First-principles data

According to RPBE, W substituting for Cu at the (211) twin boundary in θ-CuAl2 (one solute atom per 0.74 nm²) (remark: not checked against measurements) has an E_seg,min (from a substitutional site in bulk CuAl2, negative if bound) of -0.58 eV.